{"compound": "low-density amorphous InGaZnO4 (5.24 g/cm³)", "system": "Zn atom (bonded to 4 O; 3.31 Å from the defect) at interstitial H (charge -1; as H on metal; nearest metals Zn at 1.6 Å, Zn at 1.7 Å, Ga at 3.0 Å, In at 3.1 Å and Zn at 3.1 Å)", "method": "DFT-r2SCAN", "remark": "such values missed their lab check; a learned potential made the glass; usually not the lowest form at this charge; includes a lasting rearrangement of the glass", "C_Q (e²qQ/h) of ⁶⁷Zn [MHz]": -12.0, "EFG asymmetry parameter η": 0.32}
{"compound": "isolated neutral Xe–Re atom pair", "system": "lowest-energy electronic solution found, vs. two non-interacting atoms", "method": "scalar-relativistic PBE0", "remark": "not checked against measurements; lacks spin-orbit coupling, which matters here", "interaction energy at a separation of 3.25 Å [eV]": 0.194, "interaction energy at a separation of 3.5 Å [eV]": 0.092, "interaction energy at a separation of 3.75 Å [eV]": 0.037}